DFT results

With HSE, we obtain for ThCs₂I₆ in Fm3̄m a ΔHf of -1.68 eV atom⁻¹.